According to rigid-ion Morse (force field), ordered SrZr$_{0.5}$Ti$_{0.5}$O$_3$ (space group I4/m) (+1.5% biaxial strain in the (001) plane, other dimensions held) has a strain-induced change in total energy of 6.249 meV/atom and an avg. in-plane stress (+ = tension) of 4.913 GPa.
According to DFT-PBEsol, ScInO$_3$ (space group P6$_3$/mmc) (+1.5% biaxial strain in the (0001) plane) has a strain-induced change in total energy of 5.888 meV/atom and an avg. in-plane stress (+ = tension) of 5.120 GPa.
At the PET-MAD-S 1.6 (machine-learned potential) level, Zn2Sc3AlO8 (space group R-3m) (+1% biaxial strain in the (0001) plane) shows a strain-induced change in total energy of 2.388 meV/atom and an avg. in-plane stress (+ = tension) of 3.359 GPa.
At the DFT-HSE06 level, Pb2ZrTiO6 (space group P4mm) (-2% biaxial strain in the (001) plane) (remark: doubtful: it includes the strain energy of another functional's geometry) shows a strain-induced change in total energy of 3.033 meV/atom.
At the DFT-PBEsol level, NaSbO$_2$ (space group P4mm) (+2% biaxial strain in the (110) plane) shows a strain-induced change in total energy of 4.084 meV/atom.
According to PBE+D3(BJ), Al$_2$GaN$_3$ (space group P3m1) (+3% biaxial strain in the (0001) plane, other dimensions held) has a strain-induced change in total energy of 28.00 meV/atom and an avg. in-plane stress (+ = tension) of 13.30 GPa.
According to rigid-ion Morse (force field), GeTiO$_4$ (space group P312) (-1% biaxial strain in the (0001) plane) (remark: doubtful) has a strain-induced change in total energy of 2.346 meV/atom and an avg. in-plane stress (+ = tension) of -1.713 GPa.
At the PET-OMAD-S (machine-learned potential) level, MgZn3O4 (space group Amm2) (+1% uniaxial strain along [100]) shows a strain-induced change in total energy of 0.464 meV/atom and an applied uniaxial stress (σ > 0 for tension) of 1.217 GPa.
At the PBEsol+U level, ordered W$_{0.5}$Mo$_{0.5}$O$_3$ (space group Fm$\bar{3}$m) (+3% biaxial strain in the (001) plane, other dimensions held) shows a strain-induced change in total energy of 39.70 meV/atom and an avg. in-plane stress (+ = tension) of 15.14 GPa.
According to DFT (LDA), 2H-SiC (-2% uniaxial strain along [1-100]) has a strain-induced change in total energy of 6.385 meV/atom and an applied uniaxial stress (σ > 0 for tension) of -9.979 GPa.
At the PET-OMat-S (machine-learned potential) level, Al$_6$PAs$_2$Sb$_3$ (space group P3m1) (+2.25% biaxial strain in the (0001) plane, other dimensions held) shows a strain-induced change in total energy of 10.90 meV/atom and an avg. in-plane stress (+ = tension) of 2.820 GPa.
At the PET-OMat-S (machine-learned potential) level, ordered Sc$_{0.5}$In$_{0.25}$Al$_{0.25}$N (space group C2/m) (+2.25% shear strain between [010] and [100]) shows a strain-induced change in total energy of 1.407 meV/atom and a shear stress of 1.787 GPa.
According to SevenNet-l3i5 (machine-learned potential), PtFe$_6$Ge (space group P4/mmm) (-0.8% uniaxial strain along [001]) (remark: doubtful: it relaxed to a cell whose proportions differ from the given one's by over 8%) has a strain-induced change in total energy of 0.130 meV/atom and an applied uniaxial stress (σ > 0 for tension) of -0.383 GPa.
According to GFN1-xTB (tight binding), ordered InP$_{0.5}$As$_{0.5}$ (space group Pmn2$_1$) (+1.5% shear strain between [010] and [001]) has a strain-induced change in total energy of 0.308 meV/atom and a shear stress of 0.236 GPa.
According to MACE-MPA-0 (machine-learned potential), PtNi3GeSi3 (space group Pm) (-1.2% biaxial strain in the (001) plane) has a strain-induced change in total energy of 2.750 meV/atom and an avg. in-plane stress (+ = tension) of -2.795 GPa.
At the Vashishta (force field) level, zinc-blende InP (-3% uniaxial strain along [110]) shows a strain-induced change in total energy of 6.106 meV/atom and an applied uniaxial stress (σ > 0 for tension) of -2.560 GPa.